Computed values

rev-vdW-DF2//r²SCAN+rVV10 run on Ru (0001), bare, reaction [C4H9S]* + MoCl5 → Cl* + [C4H9S]MoCl4 at a full inhibitor layer of butanethiol (bound by BuSH → C4H9S* + ½ H2; 5.7 per nm²), cell footprint 1.57 nm² (remark: not checked against measurements; the separated products may be too high) finished: net reaction energy with reactants and products at infinite separation = 0.59 eV